Q: What does mBEEF give for BaHfN₂ (space group P4/nmm)?
A: The formation energy per atom is -1.6 eV/atom.

Q: What does GAM give for Nb2RuCu (space group Cmmm)?
A: The formation energy per atom is 0.0 eV/atom.

Q: What does PBEsol give for Ta4Ge3Sn (space group Pm)?
A: The formation energy per atom is 0.1 eV/atom.

Task: estimate the HSE06 result for HgP2 (space group P-3m1) (remark: doubtful: it includes the strain energy of another functional's geometry).
Answer: formation energy per atom 0.0 eV/atom

Task: estimate the SevenNet-0+D3(BJ) (machine-learned potential) result for RbScSbH (space group P3m1).
Answer: formation energy per atom -0.5 eV/atom

Q: What does vdW-DF3-opt2 give for Sr2Ca2Ru4Si3Ge (space group I4mm)?
A: The formation energy per atom is -0.6 eV/atom.

Q: What does r2SCAN give for HfZr3O8 (space group Pm) (remark: doubtful: two programs disagree under PBEsol)?
A: The formation energy per atom is -3.7 eV/atom.

Q: What does MACE-MPA-0 (machine-learned potential) give for TaVWRu (space group P4mm)?
A: The formation energy per atom is -0.2 eV/atom.